First-principles data

Pt3Ni2Au (P4/mmm), (110) surface, 5.8 Å film by v2-sregTM -> density of states N(E) averaged over approximately EF ± 0.2 eV 1.254 states/eV per atom, spin polarization P close to the Fermi level -38.04 %, largest on-site spin moment 0.996 Bohr magnetons
(10-10) Pt3Cu2 surface (#164), 4.7 Å film by r2SCAN+SOC -> density of states N(E) averaged over approximately EF ± 0.2 eV 0.907 states/eV per atom